two adjacent Se vacancies across the layer in suspended single-layer 1T-ZrSe2 was studied in dielectric-dependent range-separated hybrid r2SCAN (remark: a shallow level, mostly set by the cell's size; depends on the cell's size; an unsure charge correction; such values missed their lab check), where its (2+/+) double donor level above the valence band equals 0.96 eV, its (2+/+) double donor level below the conduction band equals 0.86 eV and its Fermi-level position of the +2/+1 charge-state transition, with the vacuum level as zero equals -5.54 eV.
an added Ga atom in a-AlN (mean over cells' lowest sites) was studied in r2SCAN+rVV10 on r2SCAN geometries (remark: not checked against measurements; a learned potential made the glass), where its (3+/+) transition level above the valence band equals 0.83 eV.
C on O's site in monoclinic HfO2 in P21/c (on the 4e site with 3 Hf + 1 O neighbours at a mean 2.19 Å) was studied in G₀W₀@r2SCAN + r2SCAN relaxation energies (remark: the host's gap may be too narrow; not converged with the cell's size; not checked against measurements), where its (-/2-) double acceptor level above the valence band equals 3.71 eV.
Within r2SCAN with HSE06 band edges, a Ti interstitial defect (Ti_i) in fluorite CaF2 (remark: a lower state may be missing; the guest may have taken a host atom's site; less sure for a partly filled d or f shell; an unsure finite-size correction; the host's gap may be too narrow) is found to have a (4+/3+) transition level above the valence band of 3.03 eV, a (4+/3+) transition level below the conduction band of 6.41 eV, a (3+/2+) triple donor level above the valence band of 3.73 eV and a (3+/2+) triple donor level below the conduction band of 5.71 eV.
Within rev-vdW-DF2, Mn_W–H_ad defect pair in a free-standing trigonal-prismatic (2H) WS2 monolayer (remark: such values missed their lab check) is found to have a (0/-) acceptor level above the valence band of 1.50 eV, a (0/-) acceptor level below the conduction band of 0.36 eV, a Fermi-level position of the 0/-1 charge-state transition, with the vacuum level as zero of -4.43 eV, a (-/2-) double acceptor level above the valence band of 2.84 eV, a (-/2-) double acceptor level below the conduction band of -0.98 eV and a Fermi-level position of the -1/-2 charge-state transition, with the vacuum level as zero of -3.09 eV.
Within DD-r2SCAN, substitutional Ru on the Zr site (Ru_Zr) in baddeleyite (ZrO2) (net spin 2 μB at charge 0 and 1 μB at charge -1) is found to have a (0/-) acceptor level above the valence band of 3.14 eV and a (0/-) acceptor level below the conduction band of 2.87 eV.
Substitutional C on the O site (C_O) in β-Ga2O3 (on the O site with 3 Ga neighbours at a mean 1.91 Å, net spin 0 μB at charge +2 and 1 μB at charge +1, in a metastable form at charge +1) was studied in HSE06 hybrid DFT (remark: one charge is never the lowest (negative U)), where its (2+/+) double donor level above the valence band equals 2.80 eV and its (2+/+) double donor level below the conduction band equals 1.40 eV.
Within DD-r2SCAN, the Zr vacancy (V_Zr) in HfZrO4 in Pc (net spin 0 μB at charge -2 and 1 μB at charge -3, in a metastable form at charge -2) (remark: one charge is never the lowest (negative U)) is found to have a (2-/3-) triple acceptor level above the valence band of 1.86 eV and a (2-/3-) triple acceptor level below the conduction band of 4.47 eV.
Interstitial Si in wurtzite BeO in P63mc was studied in r2SCAN with HSE06 band edges (remark: a lower state may be missing; the host's gap may be too narrow), where its (0/-) acceptor level above the valence band equals 6.62 eV, its (0/-) acceptor level below the conduction band equals 2.94 eV, its (-/2-) double acceptor level above the valence band equals 7.33 eV and its (-/2-) double acceptor level below the conduction band equals 2.23 eV.
Substitutional B on the Si site complexed with substitutional B on the Si site (B_Si–B_Si) in 4H-SiC (in its lowest form at each charge) was studied in HSE06 hybrid DFT (remark: the pair may not be bound; not checked against measurements), where its (-/2-) double acceptor level above the valence band equals 1.14 eV, its pressure coefficient of the (-1/-2) transition level relative to the valence band maximum equals -11 meV/GPa and its pressure coefficient of EC − ε(-1/-2) equals 14 meV/GPa.
an adatom of Li on free-standing monolayer 1T-SnS2 was studied in HSE06 hybrid DFT (remark: depends on the cell's size; such values missed their lab check), where its (0/-) acceptor level above the valence band equals 2.57 eV, its (0/-) acceptor level below the conduction band equals -0.05 eV and its Fermi-level position of the 0/-1 charge-state transition, with the vacuum level as zero equals -4.87 eV.
Substitutional K on the Ga site (K_Ga) in alpha-GaN (in its lowest form at each charge) was studied in r2SCAN meta-GGA (remark: not checked against measurements), where its (-/2-) double acceptor level above the valence band equals 1.18 eV, its pressure coefficient of the (-1/-2) transition level relative to the valence band maximum equals 4 meV/GPa and its pressure coefficient of EC − ε(-1/-2) equals 31 meV/GPa.
Measurements on Si (Fd-3m) find a defect level below the conduction band of 0.22 eV (for Ta, acceptor, probably interstitial). A Ta interstitial defect (Ta_i) in diamond cubic Si in Fd-3m (in its lowest form at each charge) was studied in HSE06 hybrid DFT, where its (0/-) acceptor level above the valence band equals 0.97 eV, its pressure coefficient of the (0/-1) transition level relative to the valence band maximum equals -17 meV/GPa and its pressure coefficient of EC − ε(0/-1) equals -1 meV/GPa.
Substitutional N on the O site (N_O) in α-quartz SiO2 (net spin 2 μB at charge +1 and 1 μB at charge 0) was studied in HSE06 hybrid DFT, where its (+/0) donor level above the valence band equals 1.33 eV and its (+/0) donor level below the conduction band equals 6.49 eV.
Substitutional Sc on the Al site (Sc_Al) in corundum (Al2O3) was studied in DD-RSH-CAM (remark: less sure for a partly filled d or f shell; a charge may not be stable; the host's gap may be too wide), where its (2-/4-) transition level above the valence band equals 9.88 eV and its (2-/4-) transition level below the conduction band equals 0.10 eV.
A H interstitial defect complexed with the Ga vacancy (H_i–V_Ga) in InGaZnO4 in P2/m (with its cations ordered, net spin 1 μB at charge +1 and 0 μB at charge 0) was studied in HSE06 hybrid DFT (remark: one charge is never the lowest (negative U)), where its (+/0) donor level above the valence band equals 1.43 eV and its (+/0) donor level below the conduction band equals 1.59 eV.
Within DD-RSH-CAM, substitutional H on the Te site (H_Te) in cubic ZnTe (remark: spin-orbit coupling matters here, and is left out; a charge may not be stable; this method missed its lab check) is found to have a (2-/3-) triple acceptor level above the valence band of 2.70 eV and a (2-/3-) triple acceptor level below the conduction band of 0.11 eV.
Within dielectric-dependent range-separated hybrid r2SCAN, 1T-ZrS2 (monolayer, free-standing), defect: Cl adatom (remark: one charge is never the lowest in HSE06 (negative U); such values missed their lab check) is found to have a (+/0) donor level above the valence band of 1.66 eV, a (+/0) donor level below the conduction band of 1.20 eV, a Fermi-level position of the +1/0 charge-state transition, with the vacuum level as zero of -5.85 eV, a (0/-) acceptor level above the valence band of 0.89 eV, a (0/-) acceptor level below the conduction band of 1.97 eV and a Fermi-level position of the 0/-1 charge-state transition, with the vacuum level as zero of -6.62 eV.
Sn_ad on free-standing ML SnO was studied in rev-vdW-DF2 (remark: such values missed their lab check), where its (2+/+) double donor level above the valence band equals -0.24 eV, its (2+/+) double donor level below the conduction band equals 3.28 eV, its Fermi-level position of the +2/+1 charge-state transition, with the vacuum level as zero equals -5.82 eV, its (+/0) donor level above the valence band equals 1.26 eV, its (+/0) donor level below the conduction band equals 1.78 eV and its Fermi-level position of the +1/0 charge-state transition, with the vacuum level as zero equals -4.32 eV.
Within DD-RSH-CAM, a Fe interstitial defect (Fe_i) in Si2ON2 in Cmc21 (remark: a lower state may be missing; less sure for a partly filled d or f shell; a charge may not be stable; the host's gap may be too wide; this method missed its lab check) is found to have a (2-/3-) triple acceptor level above the valence band of 8.07 eV and a (2-/3-) triple acceptor level below the conduction band of 0.04 eV.
C-for-Se substitution in a freestanding monolayer of GaSe was studied in rev-vdW-DF2 (remark: such values missed their lab check), where its (0/-) acceptor level above the valence band equals 1.24 eV, its (0/-) acceptor level below the conduction band equals 0.63 eV, its Fermi-level position of the 0/-1 charge-state transition, with the vacuum level as zero equals -4.78 eV, its (-/2-) double acceptor level above the valence band equals 2.64 eV, its (-/2-) double acceptor level below the conduction band equals -0.77 eV and its Fermi-level position of the -1/-2 charge-state transition, with the vacuum level as zero equals -3.38 eV.
Nb_Mo–H_ad defect pair in a free-standing trigonal-prismatic (2H) MoTe2 monolayer was studied in dielectric-dependent range-separated hybrid r2SCAN (remark: the defect holds the carrier little better than the perfect sheet does; the same atoms are lower as another defect; such values missed their lab check), where its (0/-) acceptor level above the valence band equals 1.86 eV, its (0/-) acceptor level below the conduction band equals 0.04 eV and its Fermi-level position of the 0/-1 charge-state transition, with the vacuum level as zero equals -3.54 eV.
Within rev-vdW-DF2, a single-atom Cl adsorbate on free-standing penta-PdS2 monolayer (remark: its spin or shape changed in this method; such values missed their lab check) is found to have a (0/-) acceptor level above the valence band of 1.11 eV, a (0/-) acceptor level below the conduction band of 0.19 eV and a Fermi-level position of the 0/-1 charge-state transition, with the vacuum level as zero of -4.67 eV.
Within DD-r2SCAN, a vacancy of Si in ZrSiO4 in I41/amd (in its lowest form at each charge) (remark: a doubtful state; not checked against measurements) is found to have a (-/4-) transition level above the valence band of 3.64 eV, a pressure coefficient of the (-1/-4) transition level relative to the valence band maximum of 21 meV/GPa and a pressure coefficient of EC − ε(-1/-4) of 6 meV/GPa.